Q: What does r2SCAN give for Pd3Cu3Ga2 (space group P-4m2)?
A: The cell volume per atom is 13.4 Å^3/atom.

Q: What does the study of a defect (r²SCAN+rVV10, against HSE06's band edges) give for Zr at the Nb position in NbS₂Br₂ (space group C2/m)?
A: The defect formation energy for a midgap Fermi level, minimized over the allowed atomic chemical potentials is 0.28 eV.